When the reaction Al-O + H2 → Al-H + H-O of one molecule with one Al-O bond in amorphous phase of Al₂O₃ (product, from one representative scissile bond (1.79 Å) with the attacked Al centre bound to 5 O and the leaving-group O bound to 3 Al at 121° and 129° to the scissile bond) is calculated with r2SCAN+rVV10 (remark: a learned potential made the glass; other bonds change too; the attacked bond doesn't fully break), the distance between the attacked Al and the leaving O is 1.89 Å, the internuclear distance r between the target aluminum and the molecule's hydrogen atom that attacks it is 1.85 Å, the r(attacking H···transferred H) is 3.05 Å and the interatomic distance between the departing O and the migrating H is 0.97 Å.